PBEsol run on the fcc Cu(111) / I4/mmm Pt2Si(112) junction, listed from the bottom up, matched at 16:4 surface cells, strained by up to 2.4%, each crystal's close-packed rows turned from the last one's by 10° (remark: the same calculation in r2SCAN missed its lab check; an idealized interface) finished: work of adhesion (between the lower Cu and the upper Pt2Si) = 2.68 J/m²
r2SCAN run on the rock-salt TiN(001) / fcc Al(111) junction, listed from the bottom up, matched at 10:12 surface cells, strained by up to 3%, close-packed rows parallel (remark: this method missed its lab check; an idealized interface) finished: work of adhesion (between the lower TiN and the upper Al) = 0.96 J/m²
PBEsol run on bcc-V(110)/fcc-Rh(111) heterostructure, stacking listed from the bottom, up to 2.5% strain, close-packed rows aligned (remark: the same calculation in r2SCAN missed its lab check; an idealized interface) finished: work of adhesion (between the lower V and the upper Rh) = 6.07 J/m²
rev-vdW-DF2 run on bcc Mo(110) / one sheet of 2H-MoS2 / bcc Mo(110) junction, listed from the bottom up, matched at 6:5:6 surface cells, strained by up to 1.5%, each crystal's close-packed rows turned from the last one's by 19° then 19°, taking the sheet's zigzag rows (remark: the same calculation in r2SCAN missed its lab check; an idealized interface) finished: work of adhesion (between the 2H-MoS2 and the upper Mo) = 1.75 J/m²
r2SCAN run on fcc Rh(111) / 4 atomic planes of fcc Ir(111) / fcc Rh(111) junction, bottom to top, strain up to 0.8%, close-packed rows parallel, leads aligned (remark: this method missed its lab check; an idealized interface; it has moments that may be an artifact; a lower structure may exist) finished: work of adhesion (between the Ir and the upper Rh) = 4.80 J/m²
RPBE run on face-centred cubic Ir(111) contact with a 4-atomic-layer rocksalt-structure ZrN(001) interlayer, layers named in order from the bottom, domain matching 5:3:5 in surface cells, strain within 1.8%, close-packed rows offset in azimuth by 14° then 14° relative to the preceding layer, two leads crystallographically aligned (remark: the same calculation in r2SCAN missed its lab check; an idealized interface) finished: work of adhesion (between the ZrN and the upper Ir) = 2.20 J/m²
PBEsol run on the fcc Cu(111) / CsCl-type IrAl(110) junction, listed from the bottom up, matched at 12:5 surface cells, strained by up to 1.7%, each crystal's close-packed rows turned from the last one's by 5° (remark: the same calculation in r2SCAN missed its lab check; an idealized interface) finished: work of adhesion (between the lower Cu and the upper IrAl) = 3.31 J/m²
RPBE run on the bcc W(110) / 4 atomic planes of bcc Ta(110) / bcc W(110) junction, listed from the bottom up, strained by up to 2.7%, close-packed rows parallel (remark: the same calculation in r2SCAN missed its lab check; an idealized interface) finished: work of adhesion (between the Ta and the upper W) = 5.67 J/m²
RPBE run on bcc Mo(110) / Lu-terminated C15 Al2Lu(111) junction, ordered bottom → top, 14:4 lateral supercell, strained ≤2.9%, close-packed directions in parallel (remark: the same calculation in r2SCAN missed its lab check; an idealized interface) finished: work of adhesion (between the lower Mo and the upper Al2Lu) = 2.48 J/m²
r2SCAN run on N-terminated rock-salt TiN(111) / CsCl-type RuAl(110) junction, lower crystal first, 10:6 ratio of surface cells, max. strain 1.2%, 19° between close-packed directions of adjacent crystals (remark: this method missed its lab check; an idealized interface; it has moments that may be an artifact) finished: work of adhesion (between the lower TiN and the upper RuAl) = 2.76 J/m²
PBEsol run on CsCl-type NiAl(110) / CsCl-type RhAl(110) junction, stacking listed from the bottom, up to 2% strain, close-packed rows aligned (remark: the same calculation in r2SCAN missed its lab check; an idealized interface) finished: work of adhesion (between the lower NiAl and the upper RhAl) = 3.82 J/m²
r2SCAN run on Cu(111) under a methylated silica monolayer that faces it with 2 methyl groups and 2 hydroxyl groups per Si8O12 cell, low-k dielectric model (remark: not checked against measurements; an idealized interface) finished: work of adhesion = 0.068 J/m²
RPBE run on CsCl-type RhAl(110) / 4 atomic planes of rock-salt TiN(001) / CsCl-type RhAl(110) junction, stack listed bottom to top, 7:10:7 surface unit cells, maximum strain 1%, twist between close-packed rows of successive crystals 9° then 9° (remark: the same calculation in r2SCAN missed its lab check; an idealized interface) finished: work of adhesion (between the TiN and the upper RhAl) = 0.86 J/m²
RPBE run on bcc Mo(110)/N-terminated NaCl-type TiN(111) (7 atomic layers)/bcc Mo(110) stack, stack given from the bottom up, 10/9/10 in-plane cell matching, maximum strain 0.9%, parallel close-packed rows (remark: the same calculation in r2SCAN missed its lab check; an idealized interface) finished: work of adhesion (between the TiN and the upper Mo) = 3.88 J/m²
PBEsol run on coincidence interface of Rh(111) with Ti(0001), domain matching at 16:13 surface unit cells, 13.9° twist, Ti carrying strains of 1.6% and 1.6% (remark: the same calculation in r2SCAN missed its lab check; an idealized interface; its electronic or magnetic state is unsure) finished: work of adhesion = 5.70 J/m²
RPBE run on fcc-Cu(111)/C40-VSi2(0001) interface, ordered bottom → top, 3:1 lateral supercell, strained ≤1.7%, close-packed directions in parallel (remark: the same calculation in r2SCAN missed its lab check; an idealized interface) finished: work of adhesion (between the lower Cu and the upper VSi2) = 2.16 J/m²
r2SCAN run on rock-salt TiN(001) / hcp Ru(0001) junction, lower crystal first, 11:16 ratio of surface cells, max. strain 1.5%, 4° between close-packed directions of adjacent crystals (remark: this method missed its lab check; an idealized interface; a lower structure may exist) finished: work of adhesion (between the lower TiN and the upper Ru) = 2.05 J/m²
r2SCAN run on D513 Ni2Al3(11-20) / 7 atomic planes of Ta-terminated rock-salt TaN(111) / D513 Ni2Al3(11-20) junction, stack given from the bottom up, 4/16/4 in-plane cell matching, maximum strain 2.1%, parallel close-packed rows (remark: this method missed its lab check; an idealized interface) finished: work of adhesion (between the TaN and the upper Ni2Al3) = 3.98 J/m²
RPBE run on the bcc W(110) / 7 atomic planes of hcp Ti(0001) / bcc W(110) junction, listed from the bottom up, matched at 15:14:15 surface cells, strained by up to 1.3%, close-packed rows parallel (remark: the same calculation in r2SCAN missed its lab check; an idealized interface) finished: work of adhesion (between the Ti and the upper W) = 4.54 J/m²
RPBE run on the bcc Mo(001) / Al-terminated CsCl-type RuAl(001) junction, listed from the bottom up, strained by up to 2.8%, close-packed rows parallel (remark: the same calculation in r2SCAN missed its lab check; an idealized interface) finished: work of adhesion (between the lower Mo and the upper RuAl) = 3.64 J/m²
RPBE run on the bcc Mo(110) / 4 atomic planes of bcc W(110) / bcc Mo(110) junction, listed from the bottom up, strained by up to 0.4%, close-packed rows parallel (remark: the same calculation in r2SCAN missed its lab check; an idealized interface) finished: work of adhesion (between the W and the upper Mo) = 5.73 J/m²
r2SCAN run on hcp Ru(0001) / 3 atomic planes of Ta-terminated rock-salt TaN(111) / fcc Rh(111) junction, stack listed bottom to top, 4:3:4 surface unit cells, maximum strain 0.3%, twist between close-packed rows of successive crystals 30° then 30° (remark: this method missed its lab check; an idealized interface; it has moments that may be an artifact) finished: work of adhesion (between the lower Ru and the TaN) = 5.98 J/m², work of adhesion (between the TaN and the upper Rh) = 6.04 J/m²
rev-vdW-DF2 run on the coincidence interface of tetragonal MoSi2(110) with two sheets of graphene, matched at 4:13 surface cells, rotated by 13.9°, graphene strained by 2.1% and 1.8% (remark: the same calculation in r2SCAN missed its lab check; an idealized interface) finished: work of adhesion = 0.42 J/m²
PBEsol run on B20 CoSi(001) / 7 atomic planes of N-terminated rock-salt TaN(111) / B20 CoSi(001) junction, stack listed bottom to top, 5:12:5 surface unit cells, maximum strain 2.7%, twist between close-packed rows of successive crystals 7° then 7° (remark: the same calculation in r2SCAN missed its lab check; an idealized interface; a layer is distorted or partly rebuilt; a lower structure may exist) finished: work of adhesion (between the lower CoSi and the TaN) = 0.92 J/m², work of adhesion (between the TaN and the upper CoSi) = 1.75 J/m²